Calculated properties

Task: estimate the r²SCAN+SOC result for trigonal GaB₂N₂P (space group P3m1, trigonal).
Answer: V/N 9.8 A^3/atom